Simulation summary

| crystal | space group | system | method | formation energy per atom [eV per atom] |
|---|---|---|---|---|
| Sr2AlAsO6 | P63mc | - | r²SCAN | -2.68 |
| NaNiRuO4 | Pmc21 | - | r2SCAN+U | -1.41 |
| InVO3 | C2 | - | r2SCAN+U | -2.20 |
| HoCoFeCl7 | P-1 | - | r2SCAN+U+rVV10 | -1.65 |
| Fe2SiO3Se | Ima2 | - | r2SCAN+rVV10 | -1.56 |
| FeGa2Sn | Pm | - | r²SCAN | 0.00 |
| MgScSbO5 | P2/c | treated as non-magnetic | r2SCAN+rVV10 | -2.70 |
| Ti2Ni4P3 | P-3m1 | - | r2SCAN+rVV10 | -0.81 |
| Fe2Ga3Al5 | P21 | - | r²SCAN | -0.14 |
| aluminium vanadate | C2221 | treated as non-magnetic | r²SCAN | -2.82 |
| Ba5TeS4 | R-3m | - | r2SCAN+rVV10 | -2.36 |
| Zn2BeO3 | P21 | - | r²SCAN | -2.04 |
| Hf7ZrO16 | P1 | - | PBE0 | -3.62 |
| rhombohedral bismuth ferrite | R3c | - | HSE06 | -1.42 |
| CoThCl6 | C2/c | - | r2SCAN+U | -1.96 |
| Ni4Pd | Cm | - | r2SCAN+rVV10 | 0.03 |
| wurtzite-kesterite Ag2ZnSiS4 | - | - | r²SCAN | -0.62 |
| W2O5I2 | C2/m | - | r2SCANh | -1.72 |
| FeCl2F | Immm | - | r2SCAN+U+rVV10 | -1.47 |
| CdTh5Se4 | C2/m | - | r2SCAN+rVV10 | -1.35 |
| TiMo2Be9 | R-3m | - | r²SCAN | -0.29 |
| GeSe2S | Pna21 | - | HSEsol | -0.24 |
| PdGa2O5 | P2/m | - | r²SCAN | -1.46 |
| Co2GaF7 | P-1 | - | r2SCAN+U | -2.56 |
| Cs3MgInSn3 | Pmn21 | - | r²SCAN | -0.33 |
| Y2Co2Se5 | P42/nmc | - | r2SCAN+rVV10 | -1.31 |
| GaTi4SbO12 | P21212 | - | r2SCANh | -2.83 |
| IrCu2Ag | P-3 | - | r²SCAN | 0.08 |
| CuSn3As5 | P21/m | - | r2SCAN+rVV10 | -0.04 |
| Sc5Hf3Ni8 | Pm-3m | - | PBEsol | -0.47 |
| trippkeite copper(II) metaarsenite | - | - | r2SCAN+U+rVV10 | -1.20 |
| Bi2WO7 | P-1 | - | r2SCAN+rVV10 | -1.64 |